When Ti₂CoAl intermetallic (R3m, no. 160) is calculated with r2SCAN meta-GGA, the electronic DOS in a window of about ±0.2 eV centered on the Fermi energy is 0.856 states/eV per atom, the ⟨v_F⟩ is 2.322 10⁵ m/s, the spin polarisation near the Fermi level is -8.05 % and the maximum spin magnetic moment on a single atom is 1.350 μ_B.

When the (101) surface of NbIr intermetallic (P4/mmm, no. 123) (4.6 Å slab) is calculated with MS-B86bl (remark: doubtful: the cells may differ in a second way, such as a distortion that only some of them made, so their differences needn't come from the stated change), the electronic DOS in a window of about ±0.2 eV centered on the Fermi energy is 0.833 states/eV per atom.

When a freestanding sheet of Nb₂CSe₂ (R3̄m, no. 166) (2-layer) is calculated with LDA (VWN), the electronic DOS in a window of about ±0.2 eV centered on the Fermi energy is 0.237 states/eV per atom.

When the (110) surface of Ti₂TaMo₃ intermetallic (P4mm, no. 99) (4.4 Å slab) is calculated with BEEF-vdW, the electronic DOS in a window of about ±0.2 eV centered on the Fermi energy is 1.405 states/eV per atom.

We ran optB88-vdW on the (100) surface of TiTaCu intermetallic (P4/nmm, no. 129) (4.8 Å slab) and found that its electronic DOS in a window of about ±0.2 eV centered on the Fermi energy is 0.958 states/eV per atom.

When the (010) surface of IrPdSi2 (Pmc21) (12.1 Å film) is calculated with r2SCAN+SOC, the electronic DOS in a window of about ±0.2 eV centered on the Fermi energy is 0.203 states/eV per atom.

We ran HSEsol on a (100) film of NbPd (about 9 Å thick (on the ordered crystal's own axes), with V for the outermost Nb) and found that its electronic DOS in a window of about ±0.2 eV centered on the Fermi energy is 0.454 states/eV per atom, its spin polarisation near the Fermi level is 23.98 % and its maximum spin magnetic moment on a single atom is 2.079 μ_B.

We ran N12 on PdCuSn₂ intermetallic (P3̄m1, no. 164) and found that its electronic DOS in a window of about ±0.2 eV centered on the Fermi energy is 0.338 states/eV per atom and its ⟨v_F⟩ is 10.31 10⁵ m/s.

We ran SCAN+rVV10 on Mg₂Ir₃Zn₃ intermetallic (Amm2, no. 38) and found that its electronic DOS in a window of about ±0.2 eV centered on the Fermi energy is 0.487 states/eV per atom.

When the (100) surface of MnFeSn4 (I422) (12.9 Å film) is calculated with DFT (PBEsol), the electronic DOS in a window of about ±0.2 eV centered on the Fermi energy is 0.700 states/eV per atom, the spin polarisation near the Fermi level is -41.45 % and the maximum spin magnetic moment on a single atom is 3.201 μ_B.

We ran DFT-LDA on the (110) surface of RhInBi intermetallic (F4̄3m, no. 216) (16.0 Å slab) and found that its electronic DOS in a window of about ±0.2 eV centered on the Fermi energy is 0.500 states/eV per atom.

When a slab cut parallel to the (110) plane of RhZn intermetallic (around 10 angstroms thick, outermost rhodium swapped out for silver) is calculated with DFT (PBEsol), the electronic DOS in a window of about ±0.2 eV centered on the Fermi energy is 0.437 states/eV per atom.

We ran r2SCAN meta-GGA on the (101̄0) surface of ScHf₂Rh₄Zn intermetallic (R3̄m, no. 166) (5.2 Å slab) (remark: doubtful) and found that its electronic DOS in a window of about ±0.2 eV centered on the Fermi energy is 0.553 states/eV per atom.

We ran DFT (PBEsol) on the (010) surface of TiMoAl₂ intermetallic (Imm2, no. 44) (10.5 Å slab) and found that its electronic DOS in a window of about ±0.2 eV centered on the Fermi energy is 0.688 states/eV per atom.

We ran DFT (PBEsol) on the (100) surface of Sr₂Au₂Sb (strontium gold antimonide) (Immm, no. 71) (11.4 Å slab) and found that its electronic DOS in a window of about ±0.2 eV centered on the Fermi energy is 0.381 states/eV per atom.

When CaPtGeSi₂ (I4mm, no. 107) is calculated with DFT-LDA, the electronic DOS in a window of about ±0.2 eV centered on the Fermi energy is 0.273 states/eV per atom.